anatase (TiO2), Ni dopant on a Ti site, q = +1, S = 1/2, approximate Cs symmetry by r2SCAN on HSE06 geometries (remark: a lower, rearranged state exists) => combined contribution of all nickel atoms to the net spin magnetisation 0.02 electrons, combined contribution of all oxygen atoms to the net spin magnetisation 1.02 electrons, combined contribution of all titanium atoms to the net spin magnetisation -0.03 electrons
antiferrodistortive SrTiO3, Ni dopant on a Ti site, charge -2, spin 1, about C4h symmetry by r2SCAN on HSE06 geometries (remark: some of the distortion may be the host's own) => combined contribution of all nickel atoms to the net spin magnetisation 1.67 electrons, combined contribution of all oxygen atoms to the net spin magnetisation 0.27 electrons, combined contribution of all strontium atoms to the net spin magnetisation -0.01 electrons, combined contribution of all titanium atoms to the net spin magnetisation 0.06 electrons